First-principles data

formula & symmetry & case & method & remark & result \\
\hline
trigonal Zr$_4$S$_7$Se & P3m1, #156 & Ta substituting for Zr (Ta$_{\mathrm{Zr}}$) (site 2 of 4), 1 of 12 replaced & HSE06+D3(BJ) & - & calculated HOMO-LUMO energy gap ΔE$_{HL}$ 0.000 eV \\
ZnIn2Se4 & - & Ga substituting for Zn in a sheet, 1 in 4 & DFT-PBEsol & - & calculated HOMO-LUMO energy gap ΔE$_{HL}$ 0.000 eV \\
monoclinic SrZnBiSb & C2/m, #12 & neutral Sr-site vacancy (V$_{\mathrm{Sr}}$), simulation box of 32 atoms & DFT-HSE06 & - & calculated HOMO-LUMO energy gap ΔE$_{HL}$ 0.000 eV \\
SnSi6Ge7 & Cm & neutral Ge vacancy (site 4 of 7), 42-atom cell & MS1 & - & calculated HOMO-LUMO energy gap ΔE$_{HL}$ 0.000 eV \\
RbKSn2Bi2 & P3m1 & - & r2SCAN+rVV10 & - & calculated HOMO-LUMO energy gap ΔE$_{HL}$ 0.138 eV \\
β-As2Te3 & R-3m & - & PBEsol+D3(BJ) & - & calculated HOMO-LUMO energy gap ΔE$_{HL}$ 0.000 eV \\
rhombohedral In$_3$GaTeSe$_3$ & R3m, #160 & - & rVV10 & - & calculated HOMO-LUMO energy gap ΔE$_{HL}$ 0.046 eV \\
MgCd3Hg3Te7 & Cm & S substituting for Te (site 2 of 7), 1 in 21 & DFT-PBEsol & - & calculated HOMO-LUMO energy gap ΔE$_{HL}$ 0.000 eV \\
Sr4Sn4O11 & Pm & - & CAM-B3LYP & - & calculated HOMO-LUMO energy gap ΔE$_{HL}$ 2.999 eV \\
Pb3SnS3Se & R3m & neutral Pb-on-Se antisite, 32-atom cell & HISS & doubtful: the moment doesn't fit the electron count, so bands are partly filled on this k-mesh & calculated HOMO-LUMO energy gap ΔE$_{HL}$ 0.000 eV; net spin magnetic moment per cell 1.25 μ_B; maximum spin magnetic moment on a single atom 0.394 μ_B \\
Li2InAlSe4 & I-42m & Pb substituting for In, 1 in 4 & DFT-PBEsol & - & calculated HOMO-LUMO energy gap ΔE$_{HL}$ 0.000 eV \\
monoclinic In$_3$PAsSb & Pm, #6 & Te substituting for As (Te$_{\mathrm{As}}$) (site 1 of 2), 1 of 4 replaced & DFT-HSE06 & - & calculated HOMO-LUMO energy gap ΔE$_{HL}$ 0.000 eV \\
trigonal Pb$_2$SnSTe$_2$ & P3m1, #156 & Cl substituting for Te (Cl$_{\mathrm{Te}}$) (next to 6 Pb), 1 of 8 replaced & DFT-PBEsol & doubtful: the moment doesn't fit the electron count, so bands are partly filled on this k-mesh & calculated HOMO-LUMO energy gap ΔE$_{HL}$ 0.000 eV \\
rhombohedral Sr$_3$NiPtO$_6$ & R$\bar{3}$c, #167 & neutral Pt interstitial (Pt$_{\mathrm{i}}$), simulation box of 44 atoms & DFT-PBEsol & - & calculated HOMO-LUMO energy gap ΔE$_{HL}$ 0.361 eV \\
trigonal Hg$_2$ZnSTe$_2$ & P3m1, #156 & Al substituting for Hg (Al$_{\mathrm{Hg}}$) (next to 4 Te), 1 of 8 replaced & DFT-HSE06 & - & calculated HOMO-LUMO energy gap ΔE$_{HL}$ 0.000 eV \\
stannite Cu$_2$CdSnTe$_4$ & - & Na substituting for Cu (Na$_{\mathrm{Cu}}$), 1 of 8 replaced & DFT-HSE06 & - & calculated HOMO-LUMO energy gap ΔE$_{HL}$ 0.723 eV \\
Cd2AlBiO6 & R3 & Zn substituting for Cd (site 2 of 2), 1 in 8 & DD-r2SCANH & - & calculated HOMO-LUMO energy gap ΔE$_{HL}$ 2.853 eV \\
monoclinic Bi$_2$S$_3$O$_{12}$ & C2/c, #15 & As substituting for O (As$_{\mathrm{O}}$) (site 1 of 6), 1 of 24 replaced & DFT-HSE06 & - & calculated HOMO-LUMO energy gap ΔE$_{HL}$ 2.440 eV; net spin magnetic moment per cell 1 μ_B; maximum spin magnetic moment on a single atom 0.428 μ_B \\
chalcopyrite CuBSe$_2$ & I$\bar{4}$2d, #122 & P substituting for Cu (P$_{\mathrm{Cu}}$), 1 of 8 replaced & DD-r2SCANH & - & calculated HOMO-LUMO energy gap ΔE$_{HL}$ 1.573 eV \\
tetragonal Pb$_6$CdTe$_7$ & I4/mmm, #139 & neutral Te-site vacancy (V$_{\mathrm{Te}}$) (site 2 of 4), simulation box of 28 atoms & DD-PBE0 & - & calculated HOMO-LUMO energy gap ΔE$_{HL}$ 0.079 eV \\
orthorhombic Rb$_2$NiAs$_2$ & Cmcm, #63 & neutral Rb-site vacancy (V$_{\mathrm{Rb}}$) (16-fold site), simulation box of 30 atoms & DFT-HSE06 & - & calculated HOMO-LUMO energy gap ΔE$_{HL}$ 1.371 eV; net spin magnetic moment per cell 1 μ_B; maximum spin magnetic moment on a single atom 0.576 μ_B \\
rhombohedral Sr$_3$Al$_2$Hf$_3$O$_{12}$ & R3, #146 & neutral O-site vacancy (V$_{\mathrm{O}}$) (site 1 of 4), simulation box of 40 atoms & evGW0@r2SCAN & - & calculated HOMO-LUMO energy gap ΔE$_{HL}$ 3.880 eV \\
rhombohedral CoB$_2$SnO$_6$ & R$\bar{3}$, #148 & Sb substituting for Sn (Sb$_{\mathrm{Sn}}$), 1 of 4 replaced & DFT-HSE06 & - & calculated HOMO-LUMO energy gap ΔE$_{HL}$ 1.171 eV; net spin magnetic moment per cell 11 μ_B; maximum spin magnetic moment on a single atom 2.727 μ_B \\
BeLa3LuS7 & P63 & Br substituting for S (site 1 of 3), 1 in 14 & DFT-HSE06 & - & calculated HOMO-LUMO energy gap ΔE$_{HL}$ 0.000 eV \\
wolframite-type MgMoO4 & P2/c & Mn substituting for Mo, 1 in 4 & DFT-HSE06 & - & calculated HOMO-LUMO energy gap ΔE$_{HL}$ 1.746 eV; net spin magnetic moment per cell 1 μ_B; maximum spin magnetic moment on a single atom 2.335 μ_B \\
tetragonal BaLaNiRuO$_6$ & I$\bar{4}$, #82 & Ga substituting for Ru (Ga$_{\mathrm{Ru}}$), 1 of 4 replaced & BEEF-vdW & - & calculated HOMO-LUMO energy gap ΔE$_{HL}$ 0.000 eV \\
tetragonal CuHg$_2$GaTe$_4$ & I$\bar{4}$2m, #121 & - & DFT-r2SCAN & - & calculated HOMO-LUMO energy gap ΔE$_{HL}$ 0.046 eV \\
monoclinic Ca$_2$Cr$_2$O$_5$ & Cm, #8 & Co substituting for Cr (Co$_{\mathrm{Cr}}$) (4-fold site), 1 of 8 replaced & vdW-DF2 & not the ground state & calculated HOMO-LUMO energy gap ΔE$_{HL}$ 0.000 eV \\
ferroelectric lithium tantalate & R3c, #161 & Re substituting for Li (Re$_{\mathrm{Li}}$), 1 of 8 replaced & DFT-HSE06 & - & calculated HOMO-LUMO energy gap ΔE$_{HL}$ 2.449 eV \\
triclinic In$_2$PSb & P1, #1 & neutral Sb-site vacancy (V$_{\mathrm{Sb}}$) (site 1 of 2), simulation box of 36 atoms & DFT-HSE06 & doubtful: a missing or small moment may come from starting with too little spin, or none & calculated HOMO-LUMO energy gap ΔE$_{HL}$ 0.000 eV \\
C40 tungsten disilicide & - & Bi substituting for Si (Bi$_{\mathrm{Si}}$), 1 of 18 replaced & DFT-HSE06 & - & calculated HOMO-LUMO energy gap ΔE$_{HL}$ 0.000 eV \\
Cd2GeAs4 & Pnma & B substituting for Ge, 1 in 4 & DFT (LDA) & doubtful & calculated HOMO-LUMO energy gap ΔE$_{HL}$ 0.000 eV \\